According to vdW-DF, AgAu5Hf4Pd2 (I4mm) (I4mm order with 50% unlike pairs) (remark: doubtful: it includes the strain energy of another functional's geometry) has an E − E(I4mm order, 40% unlike pairs) of -2.487 meV/atom.